We ran DFT-HSE06 on monoclinic InGaAs2 (Cm) (remark: doubtful: it includes the strain energy of another functional's geometry) and found that its ΔE relative to the Cm ordered structure (61% unlike pairs) is 13.60 meV per atom.
When monoclinic Al2AsSb (Cm) is calculated with DFT-r2SCAN (remark: doubtful: it includes the strain energy of another functional's geometry), the ΔE relative to the Cm ordered structure (61% unlike pairs) is 14.27 meV per atom.
We ran GFN1-xTB (tight binding) on monoclinic SnSiGe2 (Cm) and found that its ΔE relative to the Cm ordered structure (61% unlike pairs) is 21.57 meV per atom.